InAlPAs (space group Cm)
functional: HSE06@PBE
calculated largest energy gap near the Fermi level: 1.843 eV
calculated gap between the highest occupied and lowest unoccupied levels: 1.843 eV

orthorhombic CaTiO3 (space group Pnma), Bi substituting for Ca (BiCa), 25% Bi substitution
functional: DFT-PBEsol
remark: doubtful
net μ_spin per cell: 0.149 μ_B
max. atomic spin moment m_s: 0.029 μ_B

Zr6CoSe2 (space group P31m), neutral H interstitial, 27-atom cell
functional: DFT-PBEsol
largest host-atom relaxation distance: 0.042 Å

Zr8N3O2 (space group C2/m), (110) surface, 11.0 Å film
functional: rVV10
density of electronic states g(E) within roughly 0.2 eV on either side of the Fermi level: 0.712 states/eV per atom

Ca-In-Ga compound Ca3InGa, (001)-oriented film, t_film ≈ 8 Å, surface ∥ parent {110}_tet, Y replacing the outermost Ca
functional: DFT (r2SCAN)
work function φ: 3.49 eV

Sn3PtS5Te3 (space group Cm), Al substituting for Sn (AlSn) (site 1 of 3), 1/6 substitution
functional: optB88-vdW
remark: doubtful: it includes the strain energy of another functional's geometry
substitutional energy: -1.37 eV

Ca-Zn-Sn compound CaZnSn, (001)-oriented film, ~8 Å thick, indexed on the ordered crystal's axes
functional: DFT-PBEsol
work function φ: 2.80 eV

ZrPd2O6 (space group P-31m), Ag substituting for Pd, 1 in 6
functional: DD-r2SCANH
calculated largest energy gap near the Fermi level: 0.373 eV
calculated gap between the highest occupied and lowest unoccupied levels: 0.000 eV
net μ_spin per cell: 1 μ_B
max. atomic spin moment m_s: 0.433 μ_B

γ-InSe (space group R3m), Ir substituting for In (IrIn) (site 2 of 2), 1/14 substitution
functional: rVV10
substitutional energy: 2.73 eV

indium rhodium fluoride (InRhF6) (space group C2/m), freestanding sheet, 1L nanosheet
functional: r2SCAN-L
E_vac − E_CBM: 5.36 eV

stannite Ag2CdGeSe4 (space group I-42m), (100) surface, 14.7 Å film
functional: HISS+SOC
calculated energy gap: 1.56 eV

gold germanide (Au8Ge) (space group I4/mmm)
functional: r2SCAN+SOC
density of electronic states g(E) within roughly 0.4 eV on either side of the Fermi level: 0.336 states/eV per atom

BaIr2 (space group P4332)
functional: hybrid DFT (HSE06)
density of electronic states g(E) within roughly 0.4 eV on either side of the Fermi level: 0.510 states/eV per atom

L12 NbRu3, Re substituting for Nb (ReNb), 1/8 substitution
functional: PET-OMAD-S (machine-learned potential)
substitutional energy: 0.49 eV

ZnSiO3 (space group Ibam), As substituting for Zn (AsZn), 1/8 substitution
functional: DD-r2SCANH
remark: doubtful
calculated largest energy gap near the Fermi level: 4.484 eV

copper indium hafnium selenide (CuInHfSe4) (space group Imma), Mn substituting for Cu (MnCu), 1/4 substitution
functional: DFT (r2SCAN)
remark: doubtful: the moment doesn't fit the electron count, so bands are partly filled on this k-mesh
net μ_spin per cell: 5.321 μ_B
max. atomic spin moment m_s: 4.356 μ_B